Computed values

crystal	space group	functional	static permittivity	expt.
tetragonal zircon bismuth orthovanadate	-	r²SCAN	50.8	BiVO4 (monoclinic scheelite): static permittivity 68 (ceramic, at microwave frequency)
Mg₂Mo₃O₈	P6₃mc, No. 186	r2SCAN+U	11.3	-
SrLaAsTe	R3m, No. 160	r2SCAN and r2SCAN+rVV10	16.9	-
Y₂MnCrO₆	P2₁/c, No. 14	r2SCAN+U and HSE06	16.5	-
AgC₂O₂	P2₁/c, No. 14	r2SCAN and r2SCAN+rVV10	9.6	-
Ag₂CuAlO₄	P2/m, No. 10	r2SCAN and HSE06	11.4	-
Sr2Sn	Pnma	r²SCAN	23.7	-
Sb₂TeSe₂	R3̄m, No. 166	r2SCAN and r2SCAN+rVV10	248.0	-
CoMoO₃(SeO₃)·H₂O	P1̄, No. 2	r2SCAN+U and HSE06	9.9	-
MgGaVO₄	P4₁22, No. 91	r2SCAN+U and HSE06	9.7	-
In2S3	Imm2	r2SCAN and r2SCAN+rVV10	11.8	In2S3 (β, I41/amd): static permittivity 13.5 (300 K, n-type)
α-strontium orthophosphate	R3̄m, No. 166	r²SCAN	15.9	-
LiNbO3-type nickel titanium oxide	-	r2SCAN+U and HSE06	21.6	NiTiO3 (R-3): static permittivity 18 (ceramic)
neodymium diselenide (NdSe₂)	P2₁/c, No. 14	r2SCAN and r2SCAN+rVV10	32.0	-
NiInGaF6	P312	r2SCAN+U and HSE06	11.7	-
Zn4Se3S	P-43m	r²SCAN	9.3	-